Computed values

tetragonal Al5Co4Ti [P4/mmm, #123], neutral Ti vacancy, 40-atom supercell by GGA-PBEsol -> near-Fermi-level density of states (DOS, window half-width ≈ 0.4 eV) 0.566 states/eV per atom
tetragonal Mn2Nb3Ru6Ta [I4mm, #107] by AM05 -> near-Fermi-level density of states (DOS, window half-width ≈ 0.4 eV) 0.748 states/eV per atom, spin polarisation in the vicinity of the Fermi level 13.73 %, highest spin magnetic moment among all atomic sites 3.507 μB
orthorhombic Cu3Sn4Sr2Zn [C222, #21], Bi at the Sn position (site 1 of 3), site fraction 1/12 by r²SCAN -> near-Fermi-level density of states (DOS, window half-width ≈ 0.4 eV) 0.342 states/eV per atom
SrNbO3 [I4/mcm] by r²SCAN -> near-Fermi-level density of states (DOS, window half-width ≈ 0.4 eV) 0.254 states/eV per atom
trigonal InSr2 [P31m, #157], neutral In self-interstitial, 27-atom supercell by MS-B86bl -> near-Fermi-level density of states (DOS, window half-width ≈ 0.4 eV) 0.779 states/eV per atom
pyrite-type IrO2, H at the O position, dopant: H, 12.5% by HSE -> near-Fermi-level density of states (DOS, window half-width ≈ 0.4 eV) 0.374 states/eV per atom
YPdSn [P31m] by r²SCAN -> near-Fermi-level density of states (DOS, window half-width ≈ 0.4 eV) 0.380 states/eV per atom
tetragonal Al2CoMnRh2Ti2 [P-4m2, #115], Ni at the Co position, site fraction 1/4 by GGA-PBEsol (remark: doubtful: the average over energy may be far from the value at the Fermi level itself, and can even change the other way) -> near-Fermi-level density of states (DOS, window half-width ≈ 0.4 eV) 0.507 states/eV per atom